Simulation summary

| Compound | Space group | Functional | Calculated minimum direct band gap [eV] |
|---|---|---|---|
| AgNaIn2Te4 | I-42m | evGW@r2SCAN | 1.257 |